r²SCAN+rVV10 run on a 3-atom Bi cluster on bare GaAs(110), lowest flat-lying form finished: min. d(Bi–Bi), intracluster = 3.01 Å, shortest interatomic distance to As in the surface = 2.71 Å, overall charge state of the cluster from Bader charge analysis = 0.31 e, net spin magnetization of the cluster by Hirshfeld partitioning = 0.9 μ_B, E_adh (vs. isolated cluster at its as-adsorbed geometry, positive if bound) = 3.58 eV